Computed values

compound  space group  system  method  remark  transverse Lorentz-force magnetoresistance Δρ/ρ (mean over three axes, B × MFP = 100 T nm) [%]  transverse Lorentz-force magnetoresistance Δρ/ρ (mean over three axes, B × MFP = 1000 T nm) [%]  longitudinal Lorentz-force magnetoresistance Δρ/ρ0 (three-axis mean, B × mean free path = 100 T nm) [%]  longitudinal Lorentz-force magnetoresistance Δρ/ρ0 (three-axis mean, B × mean free path = 1000 T nm) [%]
orthorhombic Li2La2Si3  Cmcm  geometry optimized at the r²SCAN level, axis convention a < c < b  r2SCAN + Boltzmann transport with a constant mean free path  not checked against measurements  10  250  4.5  49